Within r2SCAN, V₂TiSi₂ [P4/mbm] is found to have an E_f of -0.65 eV per atom.
B2NAs [I-42d] was studied in PET-MAD-S 1.6 (machine-learned potential), where its E_f equals -0.14 eV per atom.
Within PBEsol, Mg2SnSiAs4 [I-4] is found to have a K0 of 56 GPa.
Within HSEsol, NbTaSr₂F₁₄ [Pm] (remark: doubtful: it includes the strain energy of another functional's geometry) is found to have a mixing energy relative to SrTaF₇ and SrNbF₇ in the P21/m structure of 0.002 meV/atom.
CsRbK2Cd4As4 [C2/m] was studied in BEEF-vdW, where its V/N equals 34.2 Å3/atom.
Rh₆LiSi₄ [P6̄m2] was studied in r²SCAN+SOC, where its DOS near EF (about ±0.4 eV) equals 0.406 states/eV per atom.
Al₃GaN₂Sb₂ [Cmm2] was studied in r²SCAN+D3(BJ)+SOC, where its DOS near EF (about ±0.2 eV) equals 0.210 states/eV per atom.
Al₆Ga₃ZrHf₂ [Fmmm] (P = 2 GPa) was studied in PET-OMat-S (machine-learned potential) (remark: without LO-TO splitting), where its maximum zone-center phonon frequency (no LO-TO splitting) equals 328 cm⁻¹.
Within LDA, CuNb₂CS₂ [P3m1] (remark: doubtful: it includes the strain energy of another functional's geometry) is found to have an E_f of -0.88 eV per atom.
In₂AuSc₃ [P4/mmm] was studied in PET-OMat-S (machine-learned potential), where its V/N equals 21.8 Å3/atom.
Within r²SCAN+SOC, ScNi4Ga [Cmmm] is found to have a V/N of 13.0 Å3/atom.
SnMg₂SiN₄ [I4̄2m] was studied in HSE06+BSE, where its refractive index at 589 nm including excitonic effects equals 2.357.